Hf₃Tc₃ZnGe₂ [#189]; isotropic Eliashberg theory in r2SCAN; superconducting Tc within the isotropic approximation to Eliashberg theory: 3.4 K
CsCl-type LaTl [Pm-3m]; isotropic Eliashberg theory in PBEsol; superconducting Tc within the isotropic approximation to Eliashberg theory: 0.4 K
RaBaPb₂ [#38]; isotropic Eliashberg theory in PBEsol; superconducting Tc within the isotropic approximation to Eliashberg theory: 0.0 K
Lu₂IrPt [#225]; isotropic Eliashberg theory in PBEsol; superconducting Tc within the isotropic approximation to Eliashberg theory: 0.0 K
B2 TiTc; isotropic Eliashberg theory in PBEsol; superconducting Tc within the isotropic approximation to Eliashberg theory: 0.5 K
Sc₃TlN [#221]; isotropic Eliashberg theory in PBEsol; superconducting Tc within the isotropic approximation to Eliashberg theory: 0.0 K
Mo₃Re [#225]; isotropic Eliashberg theory in PBEsol; superconducting Tc within the isotropic approximation to Eliashberg theory: 12.9 K [lab value: Mo3Re (phase not stated): superconducting temperature 10 K]
Ir2P [Fm-3m]; isotropic Eliashberg theory in PBEsol; superconducting Tc within the isotropic approximation to Eliashberg theory: 0.0 K
TcCoAlSi [#216]; isotropic Eliashberg theory in PBEsol; superconducting Tc within the isotropic approximation to Eliashberg theory: 0.0 K
Ho2CBi [P63/mmc]; isotropic Eliashberg theory in PBEsol; superconducting Tc within the isotropic approximation to Eliashberg theory: 0.6 K
Li₂Ir [#191]; isotropic Eliashberg theory in PBEsol; superconducting Tc within the isotropic approximation to Eliashberg theory: 0.0 K
C15 ThOs₂; isotropic Eliashberg theory in PBEsol; superconducting Tc within the isotropic approximation to Eliashberg theory: 3.9 K